Simulation summary

[DFT-r2SCAN] HfAgZnIn in P4mm: frequency of the lowest Γ-point optical mode (negative values denote imaginary frequencies) = 77.31 cm⁻¹
[DFT-HSE06] Ti3MoIr2 in Cmmm, -1% biaxial strain in the (001) plane: frequency of the lowest Γ-point optical mode (negative values denote imaginary frequencies) = 117.8 cm⁻¹
[DFT-r2SCAN] Zr3Ir6Fe2Co in C2/m (remark: doubtful: the cell isn't fully relaxed): atomic volume = 15.4 Å³ per atom
[MACE-MPA-0+D3(BJ) (machine-learned potential)] GaAlS3 in Cmc2_1: K0 = 45 GPa